Simulation summary

VTiBa2S6 (P-3m1), +0.75% equibiaxial strain in (0001) | GGA-PBEsol | volume 22 Å³/atom
PbNaKN2 (P-4m2) | GGA-PBE | volume 22 Å³/atom